First-principles data

## the gas-phase reaction SeCl(NHMe) → SeCl + NHMe
a collision-limit estimate on ωB97M(2)//PBE0-D3(BJ) results
remark: not checked against measurements
log10 of an upper bound on the high-pressure rate constant in s⁻¹ (200 °C): -9.9
log10 of an upper bound on the high-pressure rate constant in s⁻¹ (300 °C): -5.1
log10 of an upper bound on the high-pressure rate constant in s⁻¹ (400 °C): -1.7

## the gas-phase reaction BMe3(NMe3) → BMe3 + NMe3
a collision-limit estimate on r²SCAN-D4//PBE0-D3(BJ) results
remark: not checked against measurements; at the collision or kT/h limit
log10 of an upper bound on the high-pressure rate constant in s⁻¹ (200 °C): 13.0
log10 of an upper bound on the high-pressure rate constant in s⁻¹ (300 °C): 13.1

## gas-phase reaction TeMe(tBu) → TeMe + tBu
a collision-limit estimate on ωB97M(2)//PBE0-D3(BJ) results
remark: not checked against measurements; spin-orbit coupling is treated only roughly
log10 of an upper bound on the high-pressure rate constant in s⁻¹ (200 °C): -3.5
log10 of an upper bound on the high-pressure rate constant in s⁻¹ (300 °C): 0.4
log10 of an upper bound on the high-pressure rate constant in s⁻¹ (400 °C): 3.2

## gas-phase reaction P(SiMe3)Cl2 → PCl2 + SiMe3
a collision-limit estimate on ωB97M(2)//PBE0-D3(BJ) results
remark: not checked against measurements
log10 of an upper bound on the high-pressure rate constant in s⁻¹ (200 °C): -12.6
log10 of an upper bound on the high-pressure rate constant in s⁻¹ (300 °C): -7.0
log10 of an upper bound on the high-pressure rate constant in s⁻¹ (400 °C): -3.2

## gas-phase reaction LaCl3(SMe2) → LaCl3 + Me2S
a collision-limit estimate on r²SCAN-D4//PBE0-D3(BJ) results
remark: not checked against measurements
log10 of an upper bound on the high-pressure rate constant in s⁻¹ (200 °C): 7.2
log10 of an upper bound on the high-pressure rate constant in s⁻¹ (300 °C): 9.1
log10 of an upper bound on the high-pressure rate constant in s⁻¹ (400 °C): 10.5

## gas-phase reaction Al(iBu)Cl2 → AlCl2 + iBu
a collision-limit estimate on ωB97M(2)//PBE0-D3(BJ) results
remark: not checked against measurements
log10 of an upper bound on the high-pressure rate constant in s⁻¹ (200 °C): -18.0
log10 of an upper bound on the high-pressure rate constant in s⁻¹ (300 °C): -11.4
log10 of an upper bound on the high-pressure rate constant in s⁻¹ (400 °C): -6.8

## gas-phase reaction SnCl2(OH)2 → SnCl(OH)2 + Cl
a collision-limit estimate on ωB97M(2)//PBE0-D3(BJ) results
remark: not checked against measurements
log10 of an upper bound on the high-pressure rate constant in s⁻¹ (200 °C): -23.0
log10 of an upper bound on the high-pressure rate constant in s⁻¹ (300 °C): -16.1
log10 of an upper bound on the high-pressure rate constant in s⁻¹ (400 °C): -11.2

## gas-phase reaction AlMe2Br → AlMe2 + Br
a collision-limit estimate on ωB97M(2)//PBE0-D3(BJ) results
remark: not checked against measurements
log10 of an upper bound on the high-pressure rate constant in s⁻¹ (200 °C): -32.9
log10 of an upper bound on the high-pressure rate constant in s⁻¹ (300 °C): -24.3
log10 of an upper bound on the high-pressure rate constant in s⁻¹ (400 °C): -18.3